formula & case & theory & remark & quadrupole coupling C_Q of ⁷¹Ga [MHz] & field-gradient asymmetry η \\
\hline
underdense amorphous InGaZnO$_{4}$ of density 5.24 g/cm³ & Ga atom (bonded to 4 O; 3.12 Å from the defect) at interstitial H (charge -1; as H on metal; nearest metals Ga at 1.6 Å, In at 2.0 Å, Ga at 2.9 Å, Ga at 3.1 Å and Ga at 3.1 Å) & r2SCAN & such values missed their lab check; a learned potential made the glass; usually not the lowest form at this charge & -11.6 & 0.47 \\